Simulation summary

KBaSb₂O₆ (Fm3̄m, No. 225)
functional: r2SCAN, from the optical spectrum
Drude plasma energy ħω_p: 4.10 eV

ScPd₂Ga (Fm3̄m, No. 225)
functional: r2SCAN, from the optical spectrum
Drude plasma energy ħω_p: 5.94 eV